compound; system; functional; closest bonding distance of adsorbate H to surface Ga [Å]; largest Δd(Si-H) on adsorption [Å]; largest Δd(Si-N) on adsorption [Å]
SiH3(NiPr2) adsorbed on bare GaAs(110); coverage 0.74 per nm², intact; r2SCAN+rVV10; 1.88; 0.073; -0.020